amorphous Ge26Se52S22
functional: r²SCAN+rVV10
remark: a learned potential made the glass
electronic dielectric constant: 5.52
total static dielectric constant: 7.24

In–Zn–Sn–Hf–O glass (20.2 at.% In, 8.7 at.% Zn, 7.1 at.% Sn, 3.6 at.% Hf and 60.4 at.% O)
functional: r²SCAN+rVV10
remark: a learned potential made the glass
electronic dielectric constant: 4.37
total static dielectric constant: 16.8

SiC0.641N0.923 glass (ρ = 3.017 g/cm³)
functional: r²SCAN+rVV10
remark: a learned potential made the glass
electronic dielectric constant: 6.83
total static dielectric constant: 12.1

amorphous Al57Hf43 oxynitride with 50% N
functional: r²SCAN+rVV10
remark: a learned potential made the glass
electronic dielectric constant: 4.72
total static dielectric constant: 17.8

Si–Mg–O–N glass (30.5 at.% Si, 9.1 at.% Mg, 41.1 at.% O and 19.3 at.% N)
functional: r²SCAN+rVV10
remark: a learned potential made the glass
electronic dielectric constant: 2.90
total static dielectric constant: 6.91

SiSe glass (atomic ratio Si:Se = 23:77)
functional: r²SCAN+rVV10
remark: a learned potential made the glass
electronic dielectric constant: 5.10
total static dielectric constant: 6.48

Zn–Ga–Si–Sn–O glass (16.1 at.% Zn, 9.7 at.% Ga, 8.5 at.% Si, 6 at.% Sn and 59.7 at.% O)
functional: r²SCAN+rVV10
remark: a learned potential made the glass
electronic dielectric constant: 3.41
total static dielectric constant: 11.1

Ti–Nb–O glass (29.1 at.% Ti, 3.6 at.% Nb and 67.3 at.% O)
functional: r²SCAN+rVV10
remark: a learned potential made the glass
electronic dielectric constant: 5.54
total static dielectric constant: 32.8

amorphous As45Se35S20
functional: r²SCAN+rVV10
remark: a learned potential made the glass
electronic dielectric constant: 7.91
total static dielectric constant: 11.4

GeTeSeS glass (atomic ratio Ge:Te:Se:S = 19:12:47:22)
functional: r²SCAN+rVV10
remark: a learned potential made the glass
electronic dielectric constant: 6.43
total static dielectric constant: 8.40

Zr–Hf–La–O glass (21.2 at.% Zr, 10.8 at.% Hf, 1.7 at.% La and 66.4 at.% O)
functional: r²SCAN+rVV10
remark: a learned potential made the glass
electronic dielectric constant: 4.55
total static dielectric constant: 23.0

Y–Ta–Ti–O glass (13.1 at.% Y, 12.1 at.% Ta, 8.4 at.% Ti and 66.5 at.% O)
functional: r²SCAN+rVV10
remark: a learned potential made the glass
electronic dielectric constant: 4.38
total static dielectric constant: 22.0

amorphous B45N40H15 at 2.411 g/cm³
functional: r²SCAN+rVV10
remark: a learned potential made the glass
electronic dielectric constant: 4.70
total static dielectric constant: 7.77

amorphous Si68Al18P14 oxide
functional: r²SCAN+rVV10
remark: a learned potential made the glass
electronic dielectric constant: 2.20
total static dielectric constant: 4.16

GeSiSe glass (atomic ratio Ge:Si:Se = 5:15:80)
functional: r²SCAN+rVV10
remark: a learned potential made the glass
electronic dielectric constant: 5.62
total static dielectric constant: 6.99

Al–Y–Si–O–N glass (25.5 at.% Al, 11 at.% Y, 5.9 at.% Si, 39.1 at.% O and 18.4 at.% N)
functional: r²SCAN+rVV10
remark: a learned potential made the glass
electronic dielectric constant: 3.58
total static dielectric constant: 11.9

amorphous Sb36Ge19Te28S17
functional: r²SCAN+rVV10
remark: a learned potential made the glass
electronic dielectric constant: 17.7
total static dielectric constant: 36.2

Zr–Al–O glass (22.4 at.% Zr, 13.1 at.% Al and 64.5 at.% O)
functional: r²SCAN+rVV10
remark: a learned potential made the glass
electronic dielectric constant: 4.08
total static dielectric constant: 18.8

amorphous Hf54Zr46 oxide
functional: r²SCAN+rVV10
remark: a learned potential made the glass
electronic dielectric constant: 4.54
total static dielectric constant: 21.5

SbSe glass (atomic ratio Sb:Se = 42:58)
functional: r²SCAN+rVV10
remark: a learned potential made the glass
electronic dielectric constant: 11.4
total static dielectric constant: 33.0

Hf–Zr–Y–O glass (21.4 at.% Hf, 9.2 at.% Zr, 3.4 at.% Y and 66.1 at.% O)
functional: r²SCAN+rVV10
remark: a learned potential made the glass
electronic dielectric constant: 4.43
total static dielectric constant: 21.5

amorphous Si95Al5 oxide
functional: r²SCAN+rVV10
remark: a learned potential made the glass; the cells have voids
electronic dielectric constant: 2.16
total static dielectric constant: 3.89

Si–B–Al–Li–O glass (20.8 at.% Si, 9.3 at.% B, 3.7 at.% Al, 3.3 at.% Li and 62.8 at.% O)
functional: r²SCAN+rVV10
remark: a learned potential made the glass
electronic dielectric constant: 2.16
total static dielectric constant: 4.18

amorphous Si44Ge19Te37
functional: r²SCAN+rVV10
remark: a learned potential made the glass
electronic dielectric constant: 13.3
total static dielectric constant: 18.0